Computed values

Within HSE06 hybrid DFT, the (10-10) surface of layered LiMoO2 (R-3m) (6.4 Å film) is found to have a density of states within about 0.2 eV of the Fermi level of 0.240 states/eV per atom.
a Pd$_{2}$MgSr(11$\bar{2}$0) slab (R$\bar{3}$m) (d$_{slab}$ = 6.8 Å) was studied in DFT-LDA, where its density of states within about 0.2 eV of the Fermi level equals 0.521 states/eV per atom.
a Zr$_{5}$HfN$_{5}$(100) slab (C2/m) (d$_{slab}$ = 14.5 Å) was studied in DFT (PBEsol), where its density of states within about 0.2 eV of the Fermi level equals 0.466 states/eV per atom.
A (10-10) film of Ti6Bi2P (about 12 Å thick (on the ordered crystal's own axes), with Zr for the outermost Ti) was studied in HSE06 hybrid DFT (remark: doubtful: the average over energy may be far from the value at the Fermi level itself, and can even change the other way), where its density of states within about 0.2 eV of the Fermi level equals 0.464 states/eV per atom.